Computed values

compound	case	method	result
first transition state in the aqueous cleavage of the Ge-S bond of Ge(OH)3-SGeH3 (a cluster model of sulfur-passivated germanium) by water	3 further explicit waters, in pure water, associative path; at this point: Ge-O forms and 2 H transfers	B3LYP-D4/C-PCM	Ge–S distance to the leaving group 2.278 Å; imaginary-mode frequency νi (magnitude) 626 1/cm; r(Ge–O, forming) 1.950 Å; forming bond–leaving group bond angle 89 deg
the intermediate in the aqueous cleavage of the Ge-S bond of GeH2(OH)-SGeH3 (a cluster model of GeS2) by HF	3 further explicit waters, etchant at 1 mol/L, associative path; at this point: adduct	B3LYP-D4/C-PCM	Ge–S distance to the leaving group 2.407 Å; Ge–F bond distance (new bond) 2.015 Å; angle θ between the newly formed bond and the bond to the leaving group (LG) 176 deg
gaseous Ge(SH)4	name: tetrakis(sulfanyl)germane	ωB97X-D3(BJ)	distance between the central Ge atom and a coordinating S atom 2.200 Å; smallest S–Ge–S bond angle 102 deg; largest S–Ge–S bond angle 113 deg
transition state in the aqueous cleavage of the Ge-S bond of GeH2(OH)-SGeH3 (a cluster model of GeS2) by HCl	3 further explicit waters, etchant at 1 mol/L, its parts already together, direct path with no adduct; at this point: Ge-Cl forms, Ge-S breaks and H transfer	B3LYP-D4/C-PCM	Ge–S distance to the leaving group 3.147 Å; imaginary-mode frequency νi (magnitude) 978 1/cm; r(Ge–Cl, forming) 2.261 Å; forming bond–leaving group bond angle 174 deg
first transition state in the aqueous oxidation of the Ge-S bond of GeH2(OH)-SGeH3 (a cluster model of GeS2) by H2O2	3 further explicit waters, etchant at 1 mol/L, multistep oxidation; at this point: S-O forms, O-O breaks and 2 H transfers	B3LYP-D4/C-PCM	Ge–S distance to the leaving group 2.291 Å; imaginary-mode frequency νi (magnitude) 452 1/cm
gaseous GeS2	name: germanium disulfide	ωB97X-D3(BJ)	distance between the central Ge atom and a coordinating S atom 1.983 Å; θ_S-Ge-S 180 deg